Crystal, Symmetry, Case, Functional, Result
ordered TaAs0.5P0.5, P-6m2, "(11-20)-oriented surface, 10.1 Å slab", GGA-PBE, mean distance to the nearest neighbour 2.528 Å; distance between the film's outermost nuclei 9.105 Å; shortest distance between two atoms 2.464 Å
Sn3PbS2Se2, -, sheet, GGA-PBEsol, mean distance to the nearest neighbour 2.655 Å; height between the outermost atoms 2.849 Å; lattice constant a 8.294 Å; lattice constant b 8.560 Å; mean distance from Sn to its 3 nearest neighbours 2.739 Å; mean distance from Pb to its 3 nearest neighbours 2.840 Å
HfZrSnS6, -, 2D form, GGA-PBE, mean distance to the nearest neighbour 2.568 Å; height between the outermost atoms 2.924 Å; lattice constant a 6.382 Å; mean distance from Hf to its 6 nearest neighbours 2.561 Å; mean distance from Sn to its 6 nearest neighbours 2.596 Å
WNi, P4/mmm, "(101)-oriented surface, 10.8 Å slab", GGA-PBEsol, mean distance to the nearest neighbour 2.579 Å; distance between the film's outermost nuclei 8.528 Å; shortest distance between two atoms 2.565 Å
NbO2, I41/a, "(110)-oriented surface, 3.4 Å slab", GGA-PBE, mean distance to the nearest neighbour 1.938 Å; distance between the film's outermost nuclei 2.516 Å; shortest distance between two atoms 1.869 Å
CsO, Immm, "(010)-oriented surface, 12.7 Å slab", r²SCAN, mean distance to the nearest neighbour 2.206 Å; distance between the film's outermost nuclei 10.93 Å; shortest distance between two atoms 1.509 Å
HfPdSi, Pnma, "(001)-oriented surface, 11.4 Å slab", GGA-PBE, mean distance to the nearest neighbour 2.582 Å; distance between the film's outermost nuclei 10.01 Å; shortest distance between two atoms 2.470 Å
ordered GeS0.5Se0.5, P21/m, "2D form, 4-layer slab", rev-vdW-DF2, mean distance to the nearest neighbour 2.487 Å; height between the outermost atoms 18.93 Å; mean spacing of the layers 5.411 Å